Q: What does r2SCAN give for the (001) HfCrP surface (Pnma) (3.7 Å thick film) (remark: doubtful)?
A: The work function is 3.95 eV.

Q: What does LAK give for the Li_Al defect in hcp aluminum (6.25% Li-doped)?
A: The density of states within about 0.4 eV of the Fermi level is 0.383 states/eV per atom.

Task: estimate the HSE06 result for SrMgAg2Zn2 (P-3m1) (remark: doubtful: it includes the strain energy of another functional's geometry).
Answer: formation energy -0.21 eV/atom

Q: What does PBEsol give for the Co_V^{0} defect in V2CoNiSi2 (P-4m2) (supercell size: 24 atoms)?
A: The density of states within about 0.4 eV of the Fermi level is 0.682 states/eV per atom and the spin polarisation near the Fermi level is -24.88 %.

Q: What does PBEsol give for the (110) Cd2OSe surface (Cmc2_1) (3.6 Å thick film)?
A: The calculated smallest direct gap is 1.836 eV.

Q: What does PET-OMat-S (machine-learned potential) give for the (110) surface of TiPd2In (Fm-3m) (4.5 Å film)?
A: The surface energy is 1.12 J/m2.

Q: What does HSE06 give for the (110) Ba2SeTe surface (P4/mmm) (13.5 Å thick film)?
A: The surface energy is 0.25 J/m2.

Task: estimate the HSE06 result for LiSrMgSiN3 (C2/m).
Answer: formation energy -1.06 eV/atom